Calculated properties

crystal  case  functional  remark  integral adsorption energy per O atom relative to gaseous H2O − H2, negative if exothermic [eV]
atomic O adlayer on the stepped Ir(211) surface  O at a coverage of 15.1 × 10¹⁸ atoms m⁻²  rev-vdW-DF2  this method missed its lab check on pure metals  0.98
layer of atomic O on the Si/Ti-terminated C54-TiSi2(131) surface  axes a < b < c, 9.5 O atoms/nm²  r2SCAN+rVV10 on rescaled rev-vdW-DF2 geometries  the same calculation in rev-vdW-DF2 missed its lab check on pure metals  -1.66